DFT results

Formula & Case & Method & Length of the newly formed Si-H bond in the product [Å] \\
\hline
(2×1) Si(100) with H on every dimer atom, one each & etch step (*Si)SiF3 + HF(g) + H2O(g) → *SiH + H2O(g) + SiF4(g) (HF breaking the last Si-Si back bond, with H2O as the proton's relay; once the site has reacted with 2 HF), 1.18 nm² cell & r2SCAN+rVV10 & 1.48 \\